harmonic transition-state theory on rev-vdW-DF2 predicts that the reaction Ru(hfac)2(CO)2* → Ru(CF3C(O)CC(CF3)O)(hfac)(CO)2* + H* on Ru(0001) precovered with 3.8 CO per nm² (1.59 nm² cell, hfac: hexafluoroacetylacetonate) (remark: this method missed its lab check on clean surfaces' barriers; the barrier may be too high, as the path starts above the reactants' lowest state; any barrier to entering the layer is left out; may be too fast, as any rise to the separated fragments isn't counted) has a log10(reaction probability per collision from the gas) at 300 °C, site blocking by the layer ignored of 0.0.